Calculated properties

trigonal HgCdSTe (space group P3m1); MACE-MPA-0 (machine-learned potential); elastic stiffness coefficient c44 11.77 GPa
rhombohedral TaNbV3Mn (space group R3m); MACE-MPA-0 (machine-learned potential); elastic stiffness coefficient c44 86.46 GPa